Computed values

With r²SCAN+rVV10, we obtain for Ru adatom on free-standing 1L 1H-MoS₂ with a V_Mo + 3V_S defect complex of adjacent sites, cut from the upper face (relaxed adsorption geometry, approach from above) a net Bader charge of Ru of 0.18 e, a Hirshfeld spin moment of Ru of 0.38 Bohr magnetons, a M_tot of 2 Bohr magnetons, a r_min(Ru–S) of 2.27 angstrom and a r_min(Ru–Mo) of 2.84 angstrom.
Calculations on a surface Ru atom (bonded to 2 H and 9 Ru, and to Cl of the adsorbate; level with the adsorbate-free surface's top heavy atom; one of 3 alike) beside reacted Cl2 (split into 2 × Cl (on Ru)) on Ru(0001), with a full layer of H in fcc hollows (coverage 0.99 per nm²) with r²SCAN on r²SCAN+rVV10 geometries (remark: other products may be lower) yield a ground-state partial charge on Ru from Bader analysis of 0.22 e and a Bader atomic charge q(Ru) in the core-hole final state, hole charge counted of -0.10 e.
Calculations on a surface Ru atom (bonded to H, 6 Al and 4 Ru; level with the adsorbate-free surface's top heavy atom; one of 2 alike) beside reacted SiH3 (split into SiH (on Ru) and 2 × H (on Ru)) on bare RuAl(110) (coverage 1.00 per nm²) with r²SCAN on r²SCAN+rVV10 geometries (remark: other products may be lower) yield a ground-state partial charge on Ru from Bader analysis of -1.65 e and a Bader atomic charge q(Ru) in the core-hole final state, hole charge counted of -1.50 e.
With DFT (r2SCAN), we obtain for Ru on Hf's site in HfN (space group Fm-3m) a Ru Bader charge of -0.07 e, an atomic magnetic moment of ruthenium of 0.0 Bohr magnetons, a relaxation volume ΔV_rel of 4.0 Å³, a shortest ruthenium-nitrogen distance of 2.04 angstrom and a shortest ruthenium-hafnium distance of 2.52 angstrom.
With DFT (r2SCAN), we obtain for Ru substituting for Ta in amorphous Cu₅₀Ta₅₀ (arithmetic mean over sites) (remark: a learned potential made the glass) a net Bader charge of Ru of -1.00 e, a volume of the Bader basin of Ru of 18.5 Å³, a local moment on the Ru atom of 0.0 Bohr magnetons and a distance from Ru to its nearest neighbor of 2.50 angstrom.
Calculations on Ru migration by the interstitial mechanism in Mo2C (space group Pbcn) (axes a < c < b) with DFT (r2SCAN) yield a Bader charge of Ru in the lowest-energy configuration of -0.38 e, a μ(Ru) in the lowest-energy state of 0.0 Bohr magnetons, a defect relaxation volume in the ground state of 16.0 Å³, a nearest ruthenium-molybdenum separation in the lowest-energy state of 2.24 angstrom and a nearest ruthenium-carbon separation in the lowest-energy state of 2.26 angstrom.